Relaxed structures from a DFT study of HBr adsorbed on AlN(0001), with OH on three in four of the top Al atoms and H2O on the rest

They can include metastable forms and reference structures, such as a clean host or a free molecule. Learned potentials proposed many of the starting structures, and made any amorphous part.

A slab (Al48BrH25N48O12), relaxed in r2SCAN+rVV10 with the first 57 atoms held:
134
Lattice="10.7517 0 0 -5.3759 9.3113 0 0 0 28" pbc="T T F"
H 1.787 0.009 5.001
H -0.886 1.552 5
H 1.787 3.095 5.001
H 7.163 3.113 5
H 4.49 4.656 5.001
H 1.786 6.216 5.001
H 7.163 6.199 5.001
H -0.886 7.76 5.001
H 1.787 9.302 5.001
N 7.169 0.002 6.023
N 4.48 1.552 6.023
N 9.854 1.552 6.022
N 1.793 3.105 6.023
N 7.169 3.102 6.023
N -0.896 4.656 6.023
N 4.478 4.656 6.023
N -3.583 6.209 6.023
N 1.793 6.206 6.023
N -0.898 7.76 6.023
N 4.48 7.759 6.023
N -3.583 9.31 6.023
Al 3.62 0.064 6.588
Al 0.896 1.552 6.617
Al 6.199 1.552 6.587
Al 3.621 3.04 6.587
Al -1.756 3.167 6.588
Al 0.823 4.655 6.587
Al 6.272 4.655 6.618
Al -1.755 6.144 6.587
Al 3.62 6.271 6.587
Al 0.896 7.76 6.617
Al 6.199 7.759 6.587
Al 3.621 9.248 6.588
N 3.584 0 8.482
N 8.96 0 8.482
N 0.896 1.552 8.482
N 6.272 1.552 8.482
N -1.792 3.104 8.482
N 3.584 3.104 8.482
N 0.896 4.656 8.482
N 6.272 4.656 8.482
N -1.792 6.207 8.482
N 3.584 6.207 8.482
N -4.48 7.759 8.482
N 0.896 7.759 8.482
Al 1.792 0 9.071
Al 7.168 0 9.071
Al -0.896 1.552 9.071
Al 4.48 1.552 9.071
Al 1.792 3.104 9.071
Al 7.168 3.104 9.071
Al -0.896 4.656 9.071
Al 4.48 4.656 9.071
Al -3.584 6.207 9.071
Al 1.792 6.207 9.071
Al -0.896 7.759 9.071
Al 4.48 7.759 9.071
N 1.783 0.009 10.947
N 9.848 1.556 10.945
N 7.172 6.197 10.945
N 4.485 7.755 10.946
N 4.485 1.554 10.956
N 1.797 3.105 10.958
N 7.16 3.108 10.952
N -0.883 4.649 10.953
N 4.481 4.653 10.954
N 1.787 6.212 10.962
N -0.896 7.761 10.955
N 1.789 9.305 10.959
Al 3.577 0.009 11.547
Al -4.474 7.749 11.547
Al 0.881 1.565 11.559
Al 6.277 1.556 11.576
Al 3.59 3.103 11.587
Al 8.951 3.11 11.571
Al 0.904 4.653 11.593
Al 6.268 4.656 11.584
Al -1.787 6.192 11.558
Al 3.587 6.206 11.567
Al 0.891 7.758 11.574
Al 3.592 9.306 11.555
N 3.553 0.004 13.426
N 0.856 1.563 13.429
N 8.937 3.118 13.442
N -1.773 6.188 13.43
N 3.589 6.216 13.441
N -4.455 7.748 13.42
N 3.591 9.292 13.43
N 6.289 1.541 13.469
N 3.602 3.09 13.476
N 0.926 4.653 13.494
N 6.264 4.669 13.46
N 0.869 7.767 13.478
Al 1.757 0.012 13.964
Al -0.936 7.755 13.983
Al 4.509 7.752 14.05
Al 1.81 9.305 14.008
Al 4.487 1.526 14.079
Al 9.81 1.562 14.051
Al 1.801 3.071 14.089
Al 7.157 3.123 14.097
Al -0.886 4.635 14.092
Al 4.476 4.667 14.084
Al -3.566 6.203 14.059
Al 1.81 6.219 14.063
O 1.52 0.076 15.798
O 4.477 1.109 15.786
O 9.527 1.46 15.781
O 1.777 2.713 15.813
O 6.89 3.27 15.82
O -0.94 4.5 15.826
O 4.339 4.808 15.828
O -3.386 6.384 15.814
O 1.906 6.508 15.82
O -1.216 7.797 15.805
O 4.703 7.902 15.801
O 2.042 9.014 15.841
H -2.088 7.293 16.016
H 2.053 7.955 15.984
H -4.724 8.918 16.03
H 8.295 0.093 16.099
H 1.52 1.045 16.067
H -1.228 8.75 16.104
H -1.021 2.284 16.246
H -3.162 5.546 16.242
H 2.649 6.04 16.234
H 4.966 7.072 16.222
H 2.489 3.084 16.343
H 5.059 4.376 16.307
H -0.235 4.892 16.346
H 5.008 1.62 16.405
H 7.484 2.831 16.433
H 6.595 0.329 17.493
Br 6.26 0.954 18.743

A slab (Al48BrH25N48O12), relaxed in r2SCAN+rVV10 with the first 57 atoms held:
134
Lattice="10.7517 0 0 -5.3759 9.3113 0 0 0 28" pbc="T T F"
H 1.787 0.009 5.001
H -0.886 1.552 5
H 1.787 3.095 5.001
H 7.163 3.113 5
H 4.49 4.656 5.001
H 1.786 6.216 5.001
H 7.163 6.199 5.001
H -0.886 7.76 5.001
H 1.787 9.302 5.001
N 7.169 0.002 6.023
N 4.48 1.552 6.023
N 9.854 1.552 6.022
N 1.793 3.105 6.023
N 7.169 3.102 6.023
N -0.896 4.656 6.023
N 4.478 4.656 6.023
N -3.583 6.209 6.023
N 1.793 6.206 6.023
N -0.898 7.76 6.023
N 4.48 7.759 6.023
N -3.583 9.31 6.023
Al 3.62 0.064 6.588
Al 0.896 1.552 6.617
Al 6.199 1.552 6.587
Al 3.621 3.04 6.587
Al -1.756 3.167 6.588
Al 0.823 4.655 6.587
Al 6.272 4.655 6.618
Al -1.755 6.144 6.587
Al 3.62 6.271 6.587
Al 0.896 7.76 6.617
Al 6.199 7.759 6.587
Al 3.621 9.248 6.588
N 3.584 0 8.482
N 8.96 0 8.482
N 0.896 1.552 8.482
N 6.272 1.552 8.482
N -1.792 3.104 8.482
N 3.584 3.104 8.482
N 0.896 4.656 8.482
N 6.272 4.656 8.482
N -1.792 6.207 8.482
N 3.584 6.207 8.482
N -4.48 7.759 8.482
N 0.896 7.759 8.482
Al 1.792 0 9.071
Al 7.168 0 9.071
Al -0.896 1.552 9.071
Al 4.48 1.552 9.071
Al 1.792 3.104 9.071
Al 7.168 3.104 9.071
Al -0.896 4.656 9.071
Al 4.48 4.656 9.071
Al -3.584 6.207 9.071
Al 1.792 6.207 9.071
Al -0.896 7.759 9.071
Al 4.48 7.759 9.071
N 1.782 0.008 10.948
N 9.847 1.557 10.946
N 7.171 6.197 10.945
N 4.484 7.755 10.946
N 4.485 1.554 10.955
N 1.797 3.104 10.957
N 7.162 3.109 10.953
N -0.883 4.65 10.954
N 4.481 4.654 10.955
N 1.788 6.212 10.96
N -0.896 7.762 10.955
N 1.79 9.305 10.958
Al 3.576 0.01 11.547
Al 6.276 7.749 11.548
Al 0.881 1.565 11.559
Al 6.277 1.556 11.572
Al 3.59 3.103 11.587
Al 8.952 3.111 11.574
Al 0.905 4.653 11.591
Al 6.268 4.657 11.585
Al -1.788 6.194 11.556
Al 3.587 6.207 11.571
Al 0.892 7.758 11.574
Al 3.592 9.307 11.556
N 3.552 0.006 13.428
N 0.857 1.562 13.429
N -1.774 6.193 13.428
N 3.588 6.216 13.446
N -4.458 7.747 13.42
N 3.592 9.295 13.43
N 6.289 1.542 13.461
N 3.603 3.089 13.476
N 8.941 3.121 13.45
N 0.928 4.651 13.486
N 6.267 4.668 13.463
N 0.871 7.767 13.476
Al 1.755 0.01 13.962
Al -0.932 7.757 13.981
Al 1.81 9.306 14.005
Al 4.49 1.525 14.078
Al 9.814 1.561 14.055
Al 1.802 3.071 14.086
Al 7.157 3.119 14.093
Al -0.881 4.643 14.084
Al 4.477 4.668 14.085
Al -3.566 6.205 14.061
Al 1.809 6.217 14.073
Al 4.505 7.754 14.056
O 1.52 0.065 15.796
O 4.526 1.135 15.796
O 9.545 1.446 15.786
O 1.788 2.701 15.808
O 6.901 3.215 15.824
O -0.883 4.573 15.828
O 4.362 4.798 15.831
O -3.384 6.4 15.814
O 1.868 6.469 15.825
O -1.197 7.812 15.806
O 4.703 7.896 15.807
O 2.013 9.068 15.837
H -2.066 7.318 16.026
H 2.021 8.062 16.031
H -4.723 8.9 16.025
H 8.243 0.167 16.127
H 1.515 1.035 16.063
H -1.192 8.768 16.099
H 2.608 6.006 16.246
H 4.953 7.058 16.219
H 5.224 1.572 16.298
H -0.949 2.225 16.294
H 2.516 3.055 16.329
H 5.081 4.35 16.296
H -0.12 4.969 16.263
H -3.171 5.575 16.271
H 7.573 2.87 16.418
Br -1.786 3.93 18.567
H 8.541 3.53 19.867

A slab (Al48BrH25N48O12), relaxed in r2SCAN+rVV10 with the first 57 atoms held:
134
Lattice="10.7517 0 0 -5.3759 9.3113 0 0 0 28" pbc="T T F"
H 1.787 0.009 5.001
H -0.886 1.552 5
H 1.787 3.095 5.001
H 7.163 3.113 5
H 4.49 4.656 5.001
H 1.786 6.216 5.001
H 7.163 6.199 5.001
H -0.886 7.76 5.001
H 1.787 9.302 5.001
N 7.169 0.002 6.023
N 4.48 1.552 6.023
N 9.854 1.552 6.022
N 1.793 3.105 6.023
N 7.169 3.102 6.023
N -0.896 4.656 6.023
N 4.478 4.656 6.023
N -3.583 6.209 6.023
N 1.793 6.206 6.023
N -0.898 7.76 6.023
N 4.48 7.759 6.023
N -3.583 9.31 6.023
Al 3.62 0.064 6.588
Al 0.896 1.552 6.617
Al 6.199 1.552 6.587
Al 3.621 3.04 6.587
Al -1.756 3.167 6.588
Al 0.823 4.655 6.587
Al 6.272 4.655 6.618
Al -1.755 6.144 6.587
Al 3.62 6.271 6.587
Al 0.896 7.76 6.617
Al 6.199 7.759 6.587
Al 3.621 9.248 6.588
N 3.584 0 8.482
N 8.96 0 8.482
N 0.896 1.552 8.482
N 6.272 1.552 8.482
N -1.792 3.104 8.482
N 3.584 3.104 8.482
N 0.896 4.656 8.482
N 6.272 4.656 8.482
N -1.792 6.207 8.482
N 3.584 6.207 8.482
N -4.48 7.759 8.482
N 0.896 7.759 8.482
Al 1.792 0 9.071
Al 7.168 0 9.071
Al -0.896 1.552 9.071
Al 4.48 1.552 9.071
Al 1.792 3.104 9.071
Al 7.168 3.104 9.071
Al -0.896 4.656 9.071
Al 4.48 4.656 9.071
Al -3.584 6.207 9.071
Al 1.792 6.207 9.071
Al -0.896 7.759 9.071
Al 4.48 7.759 9.071
N 1.782 0.008 10.947
N 9.848 1.556 10.944
N 7.161 3.11 10.95
N -3.579 6.197 10.946
N 4.484 7.754 10.945
N 4.483 1.555 10.954
N 1.796 3.107 10.959
N -0.883 4.65 10.955
N 4.482 4.654 10.955
N 1.787 6.211 10.963
N -0.896 7.761 10.956
N 1.79 9.305 10.957
Al 3.576 0.01 11.545
Al 6.277 7.748 11.548
Al 0.881 1.565 11.558
Al 6.275 1.556 11.568
Al 3.59 3.104 11.587
Al 8.951 3.109 11.569
Al 0.903 4.654 11.599
Al 6.27 4.657 11.586
Al -1.787 6.193 11.559
Al 3.587 6.206 11.57
Al 0.893 7.758 11.574
Al 3.593 9.306 11.553
N 3.55 0.007 13.425
N 0.859 1.563 13.426
N 8.938 3.114 13.44
N -1.769 6.192 13.433
N 3.588 6.215 13.444
N -4.458 7.747 13.42
N 3.594 9.293 13.427
N 6.285 1.544 13.452
N 3.602 3.09 13.476
N 0.921 4.654 13.503
N 6.27 4.669 13.465
N 0.874 7.771 13.477
Al 1.755 0.01 13.961
Al 7.186 0.002 14.001
Al 9.815 1.558 14.047
Al -0.93 7.76 13.977
Al 4.49 1.525 14.074
Al 1.801 3.071 14.09
Al 7.156 3.115 14.09
Al -0.892 4.632 14.091
Al 4.479 4.668 14.084
Al -3.563 6.208 14.065
Al 1.811 6.223 14.079
Al 4.505 7.752 14.055
O 1.524 0.066 15.794
O 4.549 1.133 15.792
O 9.565 1.457 15.784
O 1.782 2.699 15.811
O 6.903 3.146 15.825
O -1.024 4.468 15.824
O 4.362 4.804 15.829
O -3.367 6.405 15.817
O 1.911 6.496 15.826
O -1.175 7.838 15.802
O 4.713 7.896 15.805
O 2.028 9.111 15.836
H -2.053 7.375 16.03
H 2.074 8.115 16.041
H -4.718 8.897 16.023
H 8.246 0.25 16.114
H 1.515 1.036 16.063
H -1.142 8.805 16.082
H -0.965 2.283 16.235
H -3.033 5.596 16.23
H 2.657 6.023 16.226
H 4.955 7.058 16.221
H 5.271 1.557 16.274
H 2.488 3.074 16.346
H 5.074 4.359 16.305
H 7.675 2.994 16.376
H -0.384 4.88 16.413
Br 0.579 6.221 18.535
H 0.019 5.897 19.803

A slab (Al48BrH25N48O12), relaxed in r2SCAN+rVV10 with the first 57 atoms held:
134
Lattice="10.7517 0 0 -5.3759 9.3113 0 0 0 28" pbc="T T F"
H 1.787 0.009 5.001
H -0.886 1.552 5
H 1.787 3.095 5.001
H 7.163 3.113 5
H 4.49 4.656 5.001
H 1.786 6.216 5.001
H 7.163 6.199 5.001
H -0.886 7.76 5.001
H 1.787 9.302 5.001
N 7.169 0.002 6.023
N 4.48 1.552 6.023
N 9.854 1.552 6.022
N 1.793 3.105 6.023
N 7.169 3.102 6.023
N -0.896 4.656 6.023
N 4.478 4.656 6.023
N -3.583 6.209 6.023
N 1.793 6.206 6.023
N -0.898 7.76 6.023
N 4.48 7.759 6.023
N -3.583 9.31 6.023
Al 3.62 0.064 6.588
Al 0.896 1.552 6.617
Al 6.199 1.552 6.587
Al 3.621 3.04 6.587
Al -1.756 3.167 6.588
Al 0.823 4.655 6.587
Al 6.272 4.655 6.618
Al -1.755 6.144 6.587
Al 3.62 6.271 6.587
Al 0.896 7.76 6.617
Al 6.199 7.759 6.587
Al 3.621 9.248 6.588
N 3.584 0 8.482
N 8.96 0 8.482
N 0.896 1.552 8.482
N 6.272 1.552 8.482
N -1.792 3.104 8.482
N 3.584 3.104 8.482
N 0.896 4.656 8.482
N 6.272 4.656 8.482
N -1.792 6.207 8.482
N 3.584 6.207 8.482
N -4.48 7.759 8.482
N 0.896 7.759 8.482
Al 1.792 0 9.071
Al 7.168 0 9.071
Al -0.896 1.552 9.071
Al 4.48 1.552 9.071
Al 1.792 3.104 9.071
Al 7.168 3.104 9.071
Al -0.896 4.656 9.071
Al 4.48 4.656 9.071
Al -3.584 6.207 9.071
Al 1.792 6.207 9.071
Al -0.896 7.759 9.071
Al 4.48 7.759 9.071
N 1.782 0.004 10.943
N 9.847 1.553 10.942
N 7.165 3.107 10.949
N -3.577 6.201 10.943
N -0.895 7.763 10.95
N 4.482 1.556 10.957
N 1.795 3.106 10.959
N -0.882 4.651 10.952
N 4.479 4.654 10.965
N 1.79 6.211 10.967
N 4.48 7.75 10.951
N 1.79 9.309 10.954
Al 3.575 0.007 11.546
Al 0.88 1.56 11.554
Al 6.276 1.555 11.57
Al -1.793 3.109 11.567
Al 3.582 3.099 11.589
Al 0.902 4.654 11.602
Al 6.278 4.659 11.569
Al -1.783 6.197 11.556
Al 3.582 6.208 11.586
Al 6.274 7.75 11.551
Al 0.892 7.762 11.571
Al 3.591 9.306 11.56
N 3.551 0.007 13.422
N 0.858 1.552 13.413
N 8.95 3.118 13.438
N 6.283 4.668 13.443
N -1.766 6.197 13.426
N -4.465 7.745 13.422
N 3.591 9.29 13.432
N 6.285 1.551 13.459
N 3.591 3.092 13.492
N 0.918 4.652 13.504
N 3.584 6.202 13.487
N 0.873 7.779 13.459
Al 1.755 0.006 13.968
Al 7.185 0 14.014
Al 4.498 4.653 14.018
Al -0.925 7.762 13.988
Al 4.487 1.52 14.081
Al 9.82 1.555 14.058
Al 1.775 3.062 14.097
Al 7.176 3.113 14.063
Al -0.892 4.644 14.1
Al -3.556 6.216 14.058
Al 1.783 6.227 14.097
Al 4.504 7.758 14.082
O 1.536 0.101 15.792
O 4.508 1.117 15.788
O 9.52 1.455 15.777
O 1.651 2.651 15.789
O 6.909 3.221 15.807
O -1.051 4.549 15.836
O 4.779 4.624 15.815
O -3.375 6.404 15.805
O 1.706 6.574 15.809
O -1.194 7.871 15.805
O 4.694 7.908 15.819
O 1.967 9.076 15.831
H 1.524 1.103 16.026
H -2.076 7.433 16.032
H 1.915 8.047 16.023
H -4.697 8.952 16.047
H 5.641 4.141 16.053
H -1.16 8.849 16.066
H 8.19 0.149 16.161
H -2.913 5.651 16.202
H -0.911 2.208 16.287
H 4.95 7.128 16.322
H 5.133 1.548 16.377
H 7.666 3.129 16.393
H -0.377 4.934 16.403
H 2 3.171 16.541
H 2.036 6.014 16.546
H 4.107 4.59 16.598
Br 2.79 4.605 18.064

A slab (Al48BrH25N48O12), relaxed in r2SCAN+rVV10 with the first 57 atoms held:
134
Lattice="10.7517 0 0 -5.3759 9.3113 0 0 0 28" pbc="T T F"
H 1.787 0.009 5.001
H -0.886 1.552 5
H 1.787 3.095 5.001
H 7.163 3.113 5
H 4.49 4.656 5.001
H 1.786 6.216 5.001
H 7.163 6.199 5.001
H -0.886 7.76 5.001
H 1.787 9.302 5.001
N 7.169 0.002 6.023
N 4.48 1.552 6.023
N 9.854 1.552 6.022
N 1.793 3.105 6.023
N 7.169 3.102 6.023
N -0.896 4.656 6.023
N 4.478 4.656 6.023
N -3.583 6.209 6.023
N 1.793 6.206 6.023
N -0.898 7.76 6.023
N 4.48 7.759 6.023
N -3.583 9.31 6.023
Al 3.62 0.064 6.588
Al 0.896 1.552 6.617
Al 6.199 1.552 6.587
Al 3.621 3.04 6.587
Al -1.756 3.167 6.588
Al 0.823 4.655 6.587
Al 6.272 4.655 6.618
Al -1.755 6.144 6.587
Al 3.62 6.271 6.587
Al 0.896 7.76 6.617
Al 6.199 7.759 6.587
Al 3.621 9.248 6.588
N 3.584 0 8.482
N 8.96 0 8.482
N 0.896 1.552 8.482
N 6.272 1.552 8.482
N -1.792 3.104 8.482
N 3.584 3.104 8.482
N 0.896 4.656 8.482
N 6.272 4.656 8.482
N -1.792 6.207 8.482
N 3.584 6.207 8.482
N -4.48 7.759 8.482
N 0.896 7.759 8.482
Al 1.792 0 9.071
Al 7.168 0 9.071
Al -0.896 1.552 9.071
Al 4.48 1.552 9.071
Al 1.792 3.104 9.071
Al 7.168 3.104 9.071
Al -0.896 4.656 9.071
Al 4.48 4.656 9.071
Al -3.584 6.207 9.071
Al 1.792 6.207 9.071
Al -0.896 7.759 9.071
Al 4.48 7.759 9.071
N 1.784 0.008 10.942
N 9.85 1.55 10.941
N 7.166 3.11 10.947
N -3.575 6.206 10.944
N 4.478 7.747 10.946
N 7.164 -0.001 10.955
N 4.482 1.554 10.956
N 1.793 3.108 10.96
N -0.881 4.651 10.957
N 4.481 4.652 10.96
N 1.788 6.212 10.966
N -0.896 7.76 10.954
Al 6.272 7.756 11.546
Al 3.576 0.006 11.551
Al 0.882 1.56 11.557
Al 6.274 1.561 11.57
Al -1.791 3.105 11.565
Al 3.583 3.098 11.586
Al 0.902 4.657 11.607
Al 6.279 4.663 11.563
Al -1.783 6.195 11.567
Al 3.582 6.203 11.58
Al 0.891 7.763 11.572
Al 3.59 9.301 11.554
N 3.552 0.002 13.429
N 0.861 1.555 13.419
N 8.956 3.101 13.433
N 6.289 4.678 13.432
N -1.766 6.19 13.447
N -4.474 7.76 13.412
N 3.588 9.277 13.424
N 6.284 1.565 13.46
N 3.593 3.088 13.484
N 0.92 4.66 13.515
N 3.586 6.189 13.474
N 0.873 7.783 13.462
Al 1.757 0.006 13.978
Al 7.18 0.011 14.001
Al 4.506 4.646 14.02
Al -0.923 7.761 14.001
Al 4.487 1.519 14.089
Al 9.821 1.539 14.054
Al 1.782 3.068 14.092
Al 7.182 3.123 14.058
Al -0.893 4.626 14.105
Al -3.56 6.226 14.053
Al 1.793 6.237 14.103
Al 4.503 7.739 14.067
O 1.585 0.176 15.804
O 4.533 1.097 15.788
O 9.534 1.373 15.779
O 1.715 2.645 15.791
O 6.986 3.241 15.817
O -1.046 4.38 15.82
O 4.833 4.526 15.794
O -3.358 6.465 15.788
O 1.811 6.635 15.807
O 4.818 7.723 15.796
O -1.193 7.796 15.816
O 1.988 9.185 15.825
H 1.612 1.229 15.992
H 5.735 4.038 15.995
H -2.089 7.321 16.022
H 8.209 0.353 16.091
H 1.968 8.188 16.061
H -1.177 8.752 16.111
H -4.633 9.095 16.126
H 7.735 3.686 16.244
H 6.583 6.783 16.211
H -1.084 2.191 16.276
H 5.161 1.515 16.383
H 4.18 7.366 16.42
H 2.043 3.178 16.546
H -0.571 4.903 16.47
H 2.048 6.03 16.547
H 4.194 4.533 16.587
Br 2.819 4.652 18.054

A slab (Al48BrH25N48O12), relaxed in r2SCAN+rVV10 with the first 57 atoms held:
134
Lattice="10.7517 0 0 -5.3759 9.3113 0 0 0 28" pbc="T T F"
H 1.787 0.009 5.001
H -0.886 1.552 5
H 1.787 3.095 5.001
H 7.163 3.113 5
H 4.49 4.656 5.001
H 1.786 6.216 5.001
H 7.163 6.199 5.001
H -0.886 7.76 5.001
H 1.787 9.302 5.001
N 7.169 0.002 6.023
N 4.48 1.552 6.023
N 9.854 1.552 6.022
N 1.793 3.105 6.023
N 7.169 3.102 6.023
N -0.896 4.656 6.023
N 4.478 4.656 6.023
N -3.583 6.209 6.023
N 1.793 6.206 6.023
N -0.898 7.76 6.023
N 4.48 7.759 6.023
N -3.583 9.31 6.023
Al 3.62 0.064 6.588
Al 0.896 1.552 6.617
Al 6.199 1.552 6.587
Al 3.621 3.04 6.587
Al -1.756 3.167 6.588
Al 0.823 4.655 6.587
Al 6.272 4.655 6.618
Al -1.755 6.144 6.587
Al 3.62 6.271 6.587
Al 0.896 7.76 6.617
Al 6.199 7.759 6.587
Al 3.621 9.248 6.588
N 3.584 0 8.482
N 8.96 0 8.482
N 0.896 1.552 8.482
N 6.272 1.552 8.482
N -1.792 3.104 8.482
N 3.584 3.104 8.482
N 0.896 4.656 8.482
N 6.272 4.656 8.482
N -1.792 6.207 8.482
N 3.584 6.207 8.482
N -4.48 7.759 8.482
N 0.896 7.759 8.482
Al 1.792 0 9.071
Al 7.168 0 9.071
Al -0.896 1.552 9.071
Al 4.48 1.552 9.071
Al 1.792 3.104 9.071
Al 7.168 3.104 9.071
Al -0.896 4.656 9.071
Al 4.48 4.656 9.071
Al -3.584 6.207 9.071
Al 1.792 6.207 9.071
Al -0.896 7.759 9.071
Al 4.48 7.759 9.071
N 1.784 0.008 10.941
N 9.853 1.553 10.94
N 7.17 6.197 10.95
N 4.48 7.755 10.938
N 7.161 0.001 10.959
N 4.486 1.554 10.96
N 1.8 3.107 10.958
N 7.16 3.111 10.962
N -0.882 4.652 10.956
N 4.482 4.652 10.957
N 1.783 6.212 10.957
N -0.897 7.757 10.953
Al 3.576 0.005 11.545
Al 6.272 7.754 11.541
Al 3.59 9.305 11.549
Al 0.888 1.563 11.558
Al 6.272 1.557 11.584
Al -1.79 3.104 11.558
Al 3.59 3.102 11.596
Al 0.907 4.653 11.597
Al 6.263 4.663 11.593
Al -1.789 6.194 11.564
Al 3.582 6.208 11.562
Al 0.892 7.76 11.572
N 0.873 1.559 13.424
N 8.958 3.103 13.427
N -1.775 6.187 13.445
N 3.575 6.217 13.425
N -4.47 7.756 13.405
N -1.823 9.305 13.417
N 3.589 9.292 13.415
N 6.286 1.558 13.496
N 3.604 3.087 13.489
N 0.923 4.649 13.501
N 6.261 4.671 13.488
N 0.873 7.776 13.465
Al 1.76 0.001 13.967
Al 9.833 1.539 14.045
Al 7.181 3.125 14.03
Al 4.495 7.747 14.044
Al -0.924 7.756 13.989
Al 1.816 9.305 14.02
Al 4.471 1.514 14.098
Al 1.803 3.068 14.105
Al -0.882 4.63 14.07
Al 4.451 4.68 14.099
Al -3.571 6.227 14.074
Al 1.803 6.227 14.078
O 1.543 0.089 15.804
O 4.448 1.052 15.78
O 9.633 1.322 15.768
O 1.763 2.668 15.82
O 7.396 3.249 15.823
O -1.044 4.386 15.802
O 4.224 4.921 15.808
O -3.298 6.435 15.799
O 1.797 6.5 15.818
O -1.133 7.831 15.805
O 4.698 7.758 15.79
O 2.018 9.089 15.836
H 1.562 1.082 16.044
H -2.003 7.365 16.045
H -1.126 8.829 16.049
H 8.25 0.193 16.127
H 8.238 3.753 16.069
H 1.998 8.092 16.057
H -4.682 8.975 16.089
H 4.514 6.888 16.175
H -0.916 2.078 16.327
H 2.462 5.961 16.271
H 2.418 3.042 16.418
H -0.629 4.976 16.436
H 6.695 6.606 16.363
H 4.77 1.58 16.541
H 4.584 4.363 16.529
H 6.736 3.2 16.608
Br 5.407 3.045 18.088
